First-principles data

When the reaction Ru(CH2CHCH2)2(cod)* → Ru(CH2CHCH2)(CH2CCH2)(cod)* + H* on Ru(0001) precovered with 1.9 CH2CHCH2 per nm² (1.59 nm² cell, cod: 1,5-cyclooctadiene) is calculated with harmonic transition-state theory on r2SCAN+rVV10//rev-vdW-DF2 (remark: the same calculation in rev-vdW-DF2 missed its lab check on clean surfaces' barriers; may be too fast, as any rise to the separated fragments isn't counted), the log₁₀ of the forward rate constant k_f (s⁻¹) at 200 °C is 7.3, the log₁₀ of the forward rate constant k_f (s⁻¹) at 300 °C is 8.4 and the log₁₀ of the forward rate constant k_f (s⁻¹) at 400 °C is 9.2.
When the reaction Ir(C2H4)2(Cp)* → Ir(C2H4)(Cp)* + C2H4* on Ir(111) precovered with 1.9 (Cp) per nm² (1.61 nm² cell) is calculated with harmonic transition-state theory on optB88-vdW//rev-vdW-DF2 (remark: the same calculation in rev-vdW-DF2 missed its lab check on clean surfaces' barriers; the layer has a lower arrangement that the search missed; the barrier may be too high, as the path starts above the reactants' lowest state; may be too fast, as any rise to the separated fragments isn't counted), the log₁₀ of the forward rate constant k_f (s⁻¹) at 200 °C is -0.2, the log₁₀ of the forward rate constant k_f (s⁻¹) at 300 °C is 2.1, the log₁₀ of the forward rate constant k_f (s⁻¹) at 400 °C is 3.7 and the log₁₀ of the reaction probability per gas-surface collision at 300 °C, without blocking by the layer is -5.0.
When the elementary step Rh(acac)(CO)₂* → Rh(CO)₂* + acac* on Rh(211) predosed with O to 7.9 per nm² (1.78 nm² cell, acac: acetylacetonate) is calculated with harmonic transition-state theory on RPBE//rev-vdW-DF2 (remark: the surface itself rearranges; DFT didn't follow the whole path; may be too fast, as any rise to the separated fragments isn't counted; the reactant is unbound in this method, so this means little), the log₁₀ of the forward rate constant k_f (s⁻¹) at 200 °C is -1.0, the log₁₀ of the forward rate constant k_f (s⁻¹) at 300 °C is 1.3 and the log₁₀ of the forward rate constant k_f (s⁻¹) at 400 °C is 3.0.